Simulation summary

## α-cristobalite SiO2(101) with 4.9 single silanols per nm², C atom (in C8H21HfO4; bonded to 3 H and C; C-C 1.52 Å; one of 2 alike) of reacted Hf(OEt)4 (turned into C8H21HfO4 (with H from the slab, on O)), coverage 0.61 per nm²
PBEsol ΔSCF on r²SCAN+rVV10 geometries results
remark: not checked against measurements; other products may be lower
core-level C 1s binding-energy shift (relative to C bonded to 3 H and C in gaseous Hf(OEt)4): -0.65 eV

## Si(100)-(2×1):H with one H per dimer atom, BCl3 adsorbed, 1.18 nm² periodic slab model
transition-state theory on ωB97M-V//r²SCAN+rVV10 results
remark: not checked against measurements
common logarithm of k_des in s⁻¹ for the molecularly adsorbed species leaving intact at 150 °C: 12.8